DFT results

A vanadium substitutional on Si in quartz (SiO2) (space group P3221) (charge -1, spin 1, about C2 symmetry, nucleus: O with 2 Si at 1.60 to 1.63 Å, 3.56 Å from the atom with the most spin, mean of 4 alike) was studied in r2SCAN on HSE06 geometries (remark: in a test radical the isotropic part was over 25% off the all-electron value), where its isotropic ¹⁷O hyperfine constant A_iso equals -0.37 MHz and its axial component of the ¹⁷O hyperfine tensor, (A∥ − A_iso)/2 equals -0.21 MHz.
F on O's site next to a vacancy of Zn in wurtzite ZnO (space group P63mc) (charge +1, spin 1, about Cs symmetry, nucleus: O with 3 Zn at 2.00 to 2.02 Å, with the most spin, mean of 2 alike) was studied in PBEsol on HSE06 geometries, where its isotropic ¹⁷O hyperfine constant A_iso equals -8.38 MHz, its axial component of the ¹⁷O hyperfine tensor, (A∥ − A_iso)/2 equals -27.5 MHz, its ¹⁷O CQ equals -2.73 MHz and its Voronoi spin population of the atom equals 0.414 electrons.
Within DD-PBE0 on HSE06 geometries, interstitial Hf in monoclinic HfO2 (space group P21/c) (charge +1, spin 1/2, about C1 symmetry, nucleus: O with 4 Hf at 2.12 to 2.23 Å, 4.66 Å from the atom with the most spin) is found to have an isotropic ¹⁷O hyperfine constant A_iso of -5.71 MHz, an axial component of the ¹⁷O hyperfine tensor, (A∥ − A_iso)/2 of -1.91 MHz, a ¹⁷O CQ of -0.57 MHz and a Voronoi spin population of the atom of 0.015 electrons.
Interstitial N in monoclinic ZrO2 (space group P21/c) (charge -2, spin 1/2, about C1 symmetry, nucleus: O with 3 Zr at 2.04 to 2.15 Å, 2.51 Å from the atom with the most spin) was studied in DD-PBE0 on HSE06 geometries (remark: this charge is never the stable one), where its isotropic ¹⁷O hyperfine constant A_iso equals -12.0 MHz, its axial component of the ¹⁷O hyperfine tensor, (A∥ − A_iso)/2 equals -7.42 MHz and its Voronoi spin population of the atom equals 0.043 electrons.
A Li–N defect pair (Li_Zn–N_O) in InGaZnO4 (indium gallium zinc oxide) (space group P2/m) (Ga and Zn ordered in rows, charge +3, spin 1/2, on the O site with 2 Ga and 2 Zn at a mean 1.99 Å, about C1 symmetry, nucleus: O with 1 N at 1.32 Å and 2 In at 2.22 to 2.46 Å, 1.32 Å from the atom with the most spin) was studied in PBEsol on HSE06 geometries, where its isotropic ¹⁷O hyperfine constant A_iso equals -9.76 MHz, its axial component of the ¹⁷O hyperfine tensor, (A∥ − A_iso)/2 equals -34.1 MHz, its ¹⁷O CQ equals -10.2 MHz and its Voronoi spin population of the atom equals 0.201 electrons.
An interstitial Fe atom in sapphire (Al2O3) (charge -1, spin 1/2, about C1 symmetry, nucleus: O with 3 Al at 1.82 to 1.89 Å and 1 Fe at 1.86 Å, 1.86 Å from the atom with the most spin) was studied in PBEsol on HSE06 geometries (remark: this charge is never the stable one), where its isotropic ¹⁷O hyperfine constant A_iso equals 11.1 MHz, its axial component of the ¹⁷O hyperfine tensor, (A∥ − A_iso)/2 equals 4.45 MHz, its ¹⁷O CQ equals 2.37 MHz and its Voronoi spin population of the atom equals 0.018 electrons.
A C substitutional on O in MgO (magnesium oxide) (space group Fm-3m) (charge 0, spin 1, about D3d symmetry, nucleus: O with 6 Mg at 2.08 to 2.11 Å, 3.03 Å from the atom with the most spin, mean of 6 alike) was studied in r2SCAN on HSE06 geometries (remark: in a test radical the isotropic part was over 25% off the all-electron value), where its isotropic ¹⁷O hyperfine constant A_iso equals -0.65 MHz and its axial component of the ¹⁷O hyperfine tensor, (A∥ − A_iso)/2 equals -1.10 MHz.
A Sn–vacancy defect pair (Sn_In–V_In) in bixbyite In2O3 (charge -1, spin 1/2, on the In site with 6 O at a mean 2.18 Å and the In site with 6 O at a mean 2.19 Å, about C1 symmetry, nucleus: O with 4 In at 2.17 to 2.26 Å, 2.73 Å from the atom with the most spin) was studied in DD-PBE0 on HSE06 geometries (remark: this charge is never the stable one), where its isotropic ¹⁷O hyperfine constant A_iso equals -4.45 MHz, its axial component of the ¹⁷O hyperfine tensor, (A∥ − A_iso)/2 equals -8.82 MHz, its ¹⁷O CQ equals 1.98 MHz and its Voronoi spin population of the atom equals 0.047 electrons.
A Fe substitutional on Sn in tetragonal rutile SnO2 (charge +1, spin 3/2, about D2h symmetry, nucleus: O with 1 Fe at 1.93 Å and 2 Sn at 2.12 Å, 1.93 Å from the atom with the most spin, mean of 2 alike) was studied in PBEsol on HSE06 geometries (remark: the ground state is unsure), where its isotropic ¹⁷O hyperfine constant A_iso equals -2.60 MHz, its axial component of the ¹⁷O hyperfine tensor, (A∥ − A_iso)/2 equals 3.64 MHz and its Voronoi spin population of the atom equals 0.047 electrons.